Task: estimate the r²SCAN+U+rVV10 result for RbMgVCl6 (C2).
Answer: cell volume per atom 27.9 A^3/atom

Q: What does r2SCAN give for tetragonal Sc2Rh2Au (P4/mbm)?
A: The cell volume per atom is 17.4 A^3/atom.